First-principles data

We ran rev-vdW-DF2 on SiMeCl3 adsorbed on bare Mo(110) (associative (non-dissociative) adsorption at 0.89 nm⁻²) (remark: at best metastable, as a reacted form is lower in r2SCAN+rVV10) and found that its minimum Cl-Mo distance between adsorbate Cl and surface Mo is 2.71 angstrom.